{"formula": "single Ge atom adsorbed on Mo(110)", "xc": "transition-state theory on r²SCAN+rVV10", "remark": "this method missed its lab check on barriers", "adatom hop rate per path along the easy diffusion direction at 25 °C [s⁻¹]": 18, "adatom hop rate per path along the easy diffusion direction at 100 °C [s⁻¹]": 3200, "adatom hop rate per path along the easy diffusion direction at 250 °C [s⁻¹]": 1.2e+06, "adatom hop rate per path along the easy diffusion direction at 400 °C [s⁻¹]": 3.2e+07}
{"formula": "single Ni atom adsorbed on Cu(100)", "xc": "transition-state theory on r²SCAN+rVV10", "remark": "this method missed its lab check on barriers", "adatom hop rate per path along the easy diffusion direction at 25 °C [s⁻¹]": 13, "adatom hop rate per path along the easy diffusion direction at 100 °C [s⁻¹]": 2600, "adatom hop rate per path along the easy diffusion direction at 250 °C [s⁻¹]": 1.1e+06, "adatom hop rate per path along the easy diffusion direction at 400 °C [s⁻¹]": 3.1e+07}